First-principles data

r2SCAN+rVV10 predicts that the etch step (*Si)2(*SiH)Si(CH3) + H2O(g) → (*Si)2Si(CH3)(OH) + *SiH2 (H2O breaking the Si-Si dimer bond) on Si(100)(2×1) with two H atoms per dimer (one on each Si) (supercell cross-section 1.18 nm²) (remark: its k-points omit Γ, so the gap may be too wide) has a highest occupied orbital energy of the initial slab on the absolute vacuum scale of -5.09 eV and an E$_{LUMO}$ (slab, before reaction, vs. vacuum) of -3.41 eV.
r2SCAN+rVV10 predicts that the etch step (*O)3SiF + CF2(g) → (*O)2SiF-CF2-*O (CF2 inserting into the Si-O back bond) on α-cristobalite SiO$_2$(101) surface with a coverage of 4.9 F/nm² (supercell cross-section 1.63 nm²) has a highest occupied orbital energy of the initial slab on the absolute vacuum scale of -9.39 eV, an E$_{LUMO}$ (slab, before reaction, vs. vacuum) of -2.32 eV and an outward dipole moment of the cell at the TS relative to the unreacted surface of 0.14 e Å.